Computed values

DFT (r2SCAN) predicts that tetragonal Ba2Mg2SnSi [P4mm, tetragonal] has a field gradient Vzz (Si) of 0.46 ×10²¹ V/m² and a field gradient's asymmetry (Si) of 0.00.